Simulation summary

[r²SCAN] Ir5Mg2Si2Ti (P4/mbm): mean atomic volume = 14.9 Å³ per atom